Calculated properties

BEEF-vdW on rescaled rev-vdW-DF2 geometries run on Mg_Rh in Rh(110) (site depth 1.2 Å) (remark: the same calculation in rev-vdW-DF2 missed its lab check on pure metals) finished: Mg_Rh defect formation energy with chemical potentials from solid Mg and solid Rh = -1.09 eV, segregation energy E_seg with respect to the same type of site at a depth of 5.2 Å (negative if this site is favoured) = -0.20 eV
rev-vdW-DF2 run on reaction Al(dmap)Cl* → Al(dmap)* + Cl* on Al-terminated θ-CuAl2(001), dmap: 1-dimethylamino-2-propoxide (remark: this method missed its lab check; the surface itself rearranges; an earlier saddle may be higher) finished: activation energy (Ea) relative to the adsorbed reactant state = 0.49 eV
LAK on r²SCAN geometries run on amorphous In-Ga-Zn oxide (In:Ga:Zn = 4:1:1), In atom (bonded to 6 O at 2.06 to 2.53 Å), defect-free, quenched sample 1 (remark: such values missed their lab check, which had only other elements; a learned potential made the glass) finished: C_Q (e²qQ/h) of ¹¹⁵In = -136 MHz
HSE06 on r²SCAN geometries run on reduced-density amorphous InGaZnO4 (ρ = 4.75 g cm⁻³), O atom (bonded to 2 In, 1 Ga and 1 Zn at 1.94 to 2.27 Å), defect-free, quenched sample 7 (remark: such values missed their lab check; a learned potential made the glass; the sign means little, as η is near 1) finished: ¹⁷O QCC (C_Q) = 2.54 MHz
r²SCAN+rVV10 run on polar o-HfO2 with 6.25% of the cations replaced by Sc and 1.56% of the O sites left vacant as compensation, clamped to the polar phase's (001) plane at -3% biaxial strain, in its own lowest orientation, one quasi-random Hf30Sc2O63 cell finished: mean Bader charge on Sc atoms = 2.11 e, mean Bader charge on Hf atoms = 2.72 e, mean Bader charge on O atoms = -1.36 e
r²SCAN-D4/SMD//B3LYP-D4 run on cleavage of the In–N bond by aqueous F⁻ in the In(OH)2(H2O)-NHIn(OH)2(H2O) cluster model of InN, 3 further explicit waters, etchant at 1 mol/L, a path on which the metal first binds the new group (remark: this method missed its lab check; the change with temperature is unreliable; the metal has fewer neighbors than in many solids, so may react far more easily than its film; the metal may hold too few waters; ωB97M-V's barriers on metals are below measured ones; forms with a further bridge, which can be much lower, were left out) finished: log10(k_Eyring/s⁻¹) per bond at 80 °C with 1 mol/L etchant = 2.4
HSE06 hybrid DFT run on threefold-coordinated Si with back bonds to one Ge, one O and one Si near the interface of HfO2/SiO2 on Si-strained Si0.75Ge0.25(001), 0.6 Å into the Si0.75Ge0.25 from interface 1, the upper (001) face of Si0.75Ge0.25 against SiO2, total charge 0, reaction: Si• + HCl → Si-Cl + H (remark: one path at one site in one model; the released atom ends up bonded, not free; an end point may not be fully relaxed; not checked against measurements) finished: reaction energy ΔEr with non-interacting reactants and non-interacting products = 0.79 eV
HSE06 + Boltzmann transport with a constant relaxation time run on eta-AuSn4 [Ccce, No. 68], r2SCAN structure, axes c < a < b (remark: the same calculation in r2SCAN missed its lab check on Hall coefficients for a constant mean free path) finished: weak-field ordinary Hall coefficient at 295 K with the magnetic field along the a axis = 1.36 ×10⁻¹⁰ m³/C, 295 K ordinary Hall coeff. (low field, B along b, − for electrons, + for holes) = -1.59 ×10⁻¹⁰ m³/C, weak-field ordinary Hall constant at 295 K for a c-axis field (positive if hole-like) = -0.485 ×10⁻¹⁰ m³/C, ordinary RH at 295 K (low-field limit, directional average, negative if electron-like) = -0.237 ×10⁻¹⁰ m³/C
rev-vdW-DF2//r²SCAN+rVV10 run on Si(100)-(2×1), with one H on each dimer atom, full inhibitor layer of ethanol (bound by EtOH → C2H5O* + H*, opening a bond of the surface), 1.18 nm² cell, 3.4 molecules per nm² (remark: r2SCAN+rVV10 missed its lab check on layers' densities and losses; this layer may not form) finished: average reaction energy per molecule = -0.72 eV, reaction energy for re-adsorption of the most weakly bound molecule = -0.51 eV
HSE06 on r²SCAN+rVV10 geometries run on Y in place of Zr at the 180° domain wall on (100) in polar orthorhombic (Pca21) ZrO2, with the tetragonal pattern reversed and the polar layers in register, charge -1, defect at (0, 0, 0) of the non-polar parent's cell, one defect per 51 Å² of wall, wall moving with oxygen crossing the cation plane (remark: not checked against measurements) finished: DW migration barrier, defect-free, same wall area = 0.079 eV
PBEsol on HSE06 geometries run on Si2N2O [Cmc21], F on O's site next to interstitial H, charge -1, spin 1/2, about Cs symmetry, nucleus: Si with 1 H at 1.76 Å, 3 N at 1.79 to 1.81 Å, 1 F at 1.90 Å and 1 Si at 2.47 Å, with the most spin, mean of 2 alike (remark: this charge is never the stable one) finished: spin-up minus spin-down electron count in the atom's Voronoi cell = 0.230 electrons
optB86b-vdW on r²SCAN geometries run on RuTi [Pm-3m, No. 221], vacancy-mediated migration of Co, on Ti's site, paired with a vacancy of Ti (remark: not checked against measurements) finished: vacancy–solute binding energy, positive for attraction = -0.20 eV
DFT (PBEsol) run on Σ13 (510)[001] symmetric tilt grain boundary in C11b WSi2 (remark: not checked against measurements) finished: work of separation, W_sep = 4.34 J m-2
RPBE on rescaled r²SCAN geometries run on IrAl [Pm-3m, No. 221], H interstitial (H_{i}), most stable site, H next to 2 Ir and 4 Al, H taken from H2 gas (remark: not checked against measurements; the real crystal is probably full of vacancies, unlike this ideal one) finished: solution energy without ZPE correction = 1.62 eV, impurity solution energy after r2SCAN zero-point correction = 1.68 eV
RPBE on r²SCAN+rVV10 geometries run on one Li adatom on freestanding perfect 1H-MoS2 monolayer with the in-plane lattice expanded by 2% biaxially (remark: not checked against measurements; the saddle is unconfirmed; assumes that the spin changes freely) finished: activation energy for penetration of the sheet from the site where it lands = 3.92 eV
harmonic transition-state theory on RPBE//rev-vdW-DF2 run on dissociation of adsorbed CH2NH2 into adsorbed CH2NH and H on Mo/N-terminated β-Mo2N(001) (remark: the program warned about an electronic state) finished: lg(k_fwd/s⁻¹) at 200 °C = 2.2, lg(k_fwd/s⁻¹) at 300 °C = 4.0, lg(k_fwd/s⁻¹) at 400 °C = 5.4